Calculated properties

- a-InGaZnO4 model prepared by cooling at 3 K/ps, Ga atom (bonded to 4 O; 3.54 Å from the defect) at an O vacancy (charge 0; the missing O was bonded to 1 In, 1 Ga and 2 Zn; nearest metals Ga at 1.6 Å, Zn at 1.9 Å, Zn at 2.5 Å, In at 2.5 Å and Ga at 3.5 Å): LAK on r2SCAN geometries (remark: such values missed their lab check; a learned potential made the glass) ⁷¹Ga quadrupole coupling constant (C_Q) 11.9 MHz